Q: What does MACE-MPA-0 (machine-learned potential) give for Fe incorporated on the Pt sublattice in Zr3Pt2AuAl3 (P31m) (1 of 6 replaced)?
A: The substitution energy E_sub is 1.93 eV.

Q: What does HSE give for WFeIr6 (P4/mmm)?
A: The mean density of states in a window of roughly ±0.4 eV centred on EF is 0.418 states/eV per atom and the max. atomic spin moment ms is 3.732 μB.